First-principles data

We ran DFT-HSE06 on an O vacancy in a stack of monoclinic ZrO2(010) between TiN(001) electrodes (2.0 Å from the electrode's outer plane at interface 1, at a site bonded to 1 Ti + 2 Zr, 9.2×10¹³ per cm²) (remark: one site in one model; not checked against measurements) and found that its scavenging energy to move this site's O into the electrode (negative if favourable) (on an inner site of the electrode's N in its middle plane, which is pushed towards the interface or into it) is 7.53 eV.
When the F$_{\mathrm{N}}$–Al$_{\mathrm{Ga}}$ pair in wurtzite GaN (charge +1, spin 1/2, about Cs symmetry, nucleus: N with 4 Ga at 1.94 to 1.95 Å, 1.94 Å from the atom with the most spin, mean of 2 alike) is calculated with DFT-HSE06 (remark: this charge is never the stable one; the sign means little, as η is near 1), the quadrupole coupling eQVzz/h of ¹⁴N is 0.19 MHz and the field-gradient asymmetry η is 0.96.
We ran optB86b-vdW on r2SCAN geometries on dissolved Mg in HfN [Fm-3m] (rich limits set by the pure elements or spontaneous vacancies, ignoring other compounds) (remark: the same calculation in r2SCAN missed its lab check) and found that its equilibrium activation energy of diffusion by Hf vacancies, from its most stable site (Hf-rich) is 6.08 eV and its equilibrium activation energy of diffusion by Hf vacancies, from its most stable site (N-rich) is 4.42 eV.
We ran HSE06 on r2SCAN geometries on Ce-doped Zn$_2$SnO$_4$ (P$_{4122}$), 6.25% Ce_Zn, 1.5×10²¹ cm⁻³ (periodic array of neutral dopants, site beside 4 O, at the undoped r2SCAN lattice, site symmetry 2, no spin-orbit coupling) (remark: this method missed its lab check) and found that its calculated change in the band gap (undoped host with as many electrons in jellium) is -0.165 eV, its rise of the absorption edge (undoped host with as many electrons in jellium) is 1.274 eV, its optical effective mass (undoped host with as many electrons in jellium) is 0.440 m_e and its unscreened plasma energy (undoped host with as many electrons in jellium) is 2.20 eV.
We ran PW6B95-D3(BJ)//ωB97X-D3(BJ) on the exit-channel complex of the protolysis WH$_3$(O)F(g) + H$_2$(g) → WH$_4$(O)(g) + HF(g) (singlet) (remark: not checked against measurements) and found that its enthalpy at 298 K relative to the separated reactants is 133.9 kJ/mol.
We ran rev-vdW-DF2 on the ligand-release step Mo((CH$_3$)$_3$CN)2(N(CH$_3$)$_2$)2_ads → Mo((CH$_3$)$_3$CN)2(N(CH$_3$)$_2$)_ads + N(CH$_3$)$_2$_ads on O-precovered Mo(321) (7.8 O per nm²) (1.67 nm² cell) (remark: the layer rearranges into a higher form than its reference, and a lower one may exist) and found that its Mo-N distance in the transition state (breaking bond) is 2.89 Å, its magnitude of the transition state's imaginary frequency (rigid slab) is 147 cm-1, its net Bader charge on the adsorbate in the transition state is -1.31 e and its zero-point correction to the forward barrier is -0.01 eV.
When 3C-SiC (space group F-43m) doped with 1.5×10²¹ cm⁻³ Mn occupying 3.12% of the Si sites (periodic array of neutral dopants, at the undoped r2SCAN lattice, no spin-orbit coupling) is calculated with HSE06 on r2SCAN geometries (remark: not checked against measurements; one dopant per cell can't show mixed charge states), the number of free carriers per dopant in the host's bands is 0.00.
We ran PBEsol on HSE06 geometries on the Mg$_{\mathrm{C}}$–As$_{\mathrm{C}}$ pair in diamond (C) (charge 0, spin 1/2, about C3v symmetry) and found that its net spin on all the As atoms is 0.23 electrons, its net spin on all the C atoms is 0.72 electrons and its net spin on all the Mg atoms is 0.05 electrons.
When Si$_2$H$_6$* scission to SiH$_3$SiH$_2$* + H* on Si-terminated IrSi (011) (axis convention b < a < c) precovered by 8.9 Cl nm⁻² (1.57 nm² cell) is calculated with r2SCAN+rVV10//rev-vdW-DF2 (remark: the same calculation in rev-vdW-DF2 missed its lab check on clean surfaces' barriers), the activation barrier from the adsorbed reactant is 0.65 eV, the reverse activation barrier from the separately adsorbed products is 2.73 eV and the energy of the transition state relative to the gas-phase reactant is 0.35 eV.
We ran G0W0@ωB97X-D3(BJ)//ωB97X-D3(BJ) on gaseous TaF2 (name: tantalum difluoride) (remark: not checked against measurements; a ground state's spin is unsure) and found that its binding energy of occupied level 7 (counted from the highest, with levels of like energy grouped) is 36.4 eV.
When polar orthorhombic (Pca21) HfO2 with Y on 3.12% of the cation sites and H on 1.56% of the anion sites (stress-free, one quasi-random Hf31YO63H cell, uniform polarization reversal with the polar and spacer layers swapping roles) is calculated with r2SCAN+rVV10, the mean travel of the anions relative to the cations is 0.564 Å and the effective charge of an anion over its travel is -1.93 e.
When interstitial Pt in wurtzite AlN [P63mc] (neutral, 1e20 defects/cm³, averaged over directions) is calculated with PBEsol (partly with r2SCAN force constants) + T-matrix and Boltzmann transport (remark: the same calculation in r2SCAN missed its lab check), the lattice thermal conductivity at 200 K is 79.9 W/(m K), the lattice thermal conductivity at 400 K is 61.9 W/(m K) and the lattice thermal conductivity at 600 K is 49.7 W/(m K).
When Fe$_{\mathrm{i}}$ in wurtzite ZnO [P6$_3$mc] (charge +2, 4 unpaired electrons, no free-carrier scattering, 1e20 defects/cm³, 300 K, relaxation-time approximation) is calculated with HSE06 (partly with r2SCAN force constants) + T-matrix and Boltzmann transport (remark: the same calculation in r2SCAN missed its lab check on dopants that give free carriers; the defect's scattering is probably a little low; leaves out scattering by the defect's spin or reorientation), the phonon frequency (below which 50% of the heat is carried) is 1.9 THz and the phonon mean free path (below which 50% of the heat is carried) is 120 nm.
When AlH(CH$_3$)$_2$* → Al(CH$_3$)$_2$* + H* on the Al-terminated Al$_3$Ta(110) surface with 8.6 CH$_3$/nm² preadsorbed (1.4 nm² cell) is calculated with harmonic transition-state theory on optB88-vdW//rev-vdW-DF2 (remark: the same calculation in rev-vdW-DF2 missed its lab check on clean surfaces' barriers; an adsorbed state may be short-lived; the layer has a lower arrangement that the search missed; the layer rearranges into a higher form than its reference, and a lower one may exist), the log10 of the forward rate constant in s⁻¹ (200 °C) is -7.2, the log10 of the forward rate constant in s⁻¹ (300 °C) is -4.2 and the log10 of the forward rate constant in s⁻¹ (400 °C) is -2.0.
When a surface O atom (bonded to 2 H and Hf; donating an H bond to Cl; 0.2 Å above the adsorbate-free surface's top heavy atom) beside reacted HCl (split into Cl (on Hf) and H (on O)) on HfO$_2$(-111) (monoclinic, hydroxylated, 2.3 terminal OH + 2.3 bridging OH + 2.3 H$_2$O per nm²) (coverage 0.76 per nm²) is calculated with r2SCAN on r2SCAN+rVV10 geometries (remark: other products may be lower), the Bader charge of O (ground state) is -1.33 e and the Bader charge of O (with the core hole, counting its charge) is -0.88 e.
We ran optB88-vdW on rev-vdW-DF2 geometries on an ordered monolayer of the carboxylic acid C8H8O2 (R-COOH → RCOO* + H*, R = benzyl, H* on a surface anion) on pristine anatase TiO$_2$(101) (3.45 molecules per nm², 2 per cell) (remark: this kind of calculation missed its lab check; such changes were mostly too negative) and found that its change in work function on coating (the step in the vacuum level, with no band bending) is -1.15 eV.